DFT results

Q: What does r²SCAN+rVV10 give for a gain peak (mostly the O-H stretch of hydrogen-bonded OH bonded to Si; the higher in wavenumber of 2 such) in the infrared difference spectrum (after less before, reacting groups only, field normal to the surface, 20 cm-1 line width) of the step O-SiHCl2* + H2O → O-SiHCl(OH)* + HCl (earlier: SiHCl3 binds at O-H and loses Cl as HCl) on amorphous SiO2 with 4.1 OH per nm² (1.5 nm² cell) (remark: such values missed their lab check in r2SCAN+rVV10; one small patch, and a learned potential made the glass; the product may have lower forms)?
A: The harmonic frequency ω is 3475 1/cm.

Q: What does r²SCAN+rVV10 give for a surface Ga atom (bonded to 3 O, and to N of the adsorbate; 1.0 Å below the adsorbate-free surface's top heavy atom) beside the adsorbed product of the step O-H* + Ti(NMe2)4 → O-Ti(NMe2)3* + HNMe2 on amorphous InGaZnO4 with 6.9 OH groups/nm² (surface coverage 0.86 nm⁻²) (remark: one small patch, and a learned potential made the glass; the surface is metastable, as it has a lower form; the product may have lower forms)?
A: The shortest Ga–O bond length is 1.83 Å, the longest Ga–O bond length is 1.89 Å and the d(Ga–N_ads) is 1.96 Å.

Q: What does DD-r²SCAN give for Cu on Hf's site in monoclinic HfO2 in P21/c (net spin 2 μB at charge +1 and 1 μB at charge 0) (remark: the same atoms are lower as another defect; the spin is unsure; such values missed their lab check)?
A: The effective phonon frequency ħΩ for charge state +1 in the +1/0 configuration coordinate diagram is 24 meV, the Franck–Condon relaxation energy in charge state 0 after a vertical transition from charge state +1 is 1.11 eV, the S (q = 0, from the q = +1 geometry) is 33, the effective phonon frequency ħΩ for charge state 0 in the +1/0 configuration coordinate diagram is 28 meV and the emission FWHM at 0 K for electron capture in charge state +1 is 0.48 eV.

Q: What does optB88-vdW//rev-vdW-DF2 give for PF2 on Ru(0001) (remark: the same calculation in rev-vdW-DF2 missed its lab check)?
A: The formation energy w.r.t. HF(g) + PH3(g) + H2(g) is -2.89 eV.